Simulation summary

crystal	space group	system	method	remark	highest phonon wavenumber at q = 0 (without LO–TO splitting) [1/cm]
Mn2N	P63/mmc	at 4 GPa	PET-OMat-S (machine-learned potential)	without LO-TO splitting	574
HfZrN	P3m1	-	PET-OMat-S (machine-learned potential)	without LO-TO splitting	478
WS	I41md	on the lattice of NbS	DFT-r2SCAN	without LO-TO splitting	361
ZrCuGa5	P4/mmm	-	DFT-PBEsol	without LO-TO splitting	239
RuRh2Pd	P4/mmm	-	MACE-MPA-0 (machine-learned potential)	without LO-TO splitting	195
Zn2Sc6O	Fm-3m	-	MACE-MPA-0 (machine-learned potential)	without LO-TO splitting	365
Ni2Ge	P6_3/mmc	-2% biaxial strain in the (0001) plane	DFT-r2SCAN	without LO-TO splitting	330
BaSnN2	I-42d	-	PET-OMAD-S (machine-learned potential)	without LO-TO splitting	658
MgHg5Se4Te2	P3m1	+2% biaxial strain in the (0001) plane, other dimensions held	PET-MAD-S 1.6 (machine-learned potential)	without LO-TO splitting	245
CaHg	Cmcm	on the lattice of CaZn	MACE-MPA-0 (machine-learned potential)	without LO-TO splitting	183
PbGe2Si2	R3m	on the lattice of SnGe2Si2	SevenNet-l3i5 (machine-learned potential)	without LO-TO splitting	392
Lu3RhNi2	P4/mmm	-	DFT-PBEsol	without LO-TO splitting	156
CaMg3Sb2N6	P1	-	DFT-r2SCAN	without LO-TO splitting	773
K4TeSe	P4/mmm	-	PET-OMAD-S (machine-learned potential)	without LO-TO splitting	145
SrCa5O6	C2/m	-1.5% biaxial strain in the (001) plane, other dimensions held	DFT-r2SCAN	without LO-TO splitting	497
Nb5Mn	Cmmm	-	DFT-PBEsol	without LO-TO splitting	257
Au5Sn	R32	-	vdW-DF-cx	without LO-TO splitting	157
Ga4PAs2Sb	I-42m	-	GFN1-xTB (tight binding)	without LO-TO splitting	301
CuAgGa2Br8	C2	at 6 GPa	DFT-r2SCAN	without LO-TO splitting	293
TaRhAl	Imma	-	DFT-HSE06	without LO-TO splitting	512
HfZr2C3	P3m1	+0.8% biaxial strain in the (0001) plane	DFT-PBEsol	without LO-TO splitting	656
Mg3HgSe4	Cmmm	-	DFT-PBEsol	without LO-TO splitting	294
LiBeAs	P-6m2	-	PET-MAD-S 1.6 (machine-learned potential)	without LO-TO splitting	536
KLiSnS2	C2/m	at 2 GPa	DFT-PBEsol	without LO-TO splitting	479